## Ni3Si (nickel silicide) (space group Pm-3m, cubic)
CHGNet 0.3.0 (machine-learned potential) results
bulk modulus: 217 GPa

## La3Ni2 intermetallic (space group R-3, rhombohedral)
PET-OMat-S (machine-learned potential) results
bulk modulus: 43 GPa

## Sc2InGaO6 (scandium indium gallium oxide) (space group Cm, monoclinic)
SevenNet-0 (machine-learned potential) results
bulk modulus: 128 GPa

## CsCl-type IrGa (space group Pm-3m)
r2SCAN meta-GGA results
remark: doubtful: differences from other cells or methods may come from unequal k-meshes, smearings or other settings
bulk modulus: 243 GPa

## TiN (titanium nitride) (space group Fm-3m, cubic), lattice fixed to that of HfN
SevenNet-0 (machine-learned potential) results
bulk modulus: 102 GPa
experimental value: unstrained TiN (rock-salt, Fm-3m): bulk modulus 318 GPa

## ScGaAlN3 (scandium gallium aluminum nitride) (space group I4mm, tetragonal)
GGA-PBE results
bulk modulus: 206 GPa

## Ga3SbAs2 (space group I-4m2, tetragonal)
PET-OMat-S (machine-learned potential) results
bulk modulus: 53 GPa

## CuAl3 intermetallic (space group C2/m, monoclinic)
EAM (force field) results
bulk modulus: 100 GPa